DFT results

[PET-OMat-S (machine-learned potential)] B1 lithium bromide, [001], [110] shear strain component = +3.6%: minimum optical phonon frequency ω_min at the Γ point (imaginary modes negative) = 138.6 cm^-1